Calculated properties

* pristine TiC(100), ordered monolayer of the amine C8H19N (R-NH2 → RNH2*, R = octyl), 3.57 molecules/nm², 1 per cell: rev-vdW-DF2 (remark: this kind of calculation missed its lab check; such changes were mostly too negative) work function shift ΔΦ on coating -1.98 eV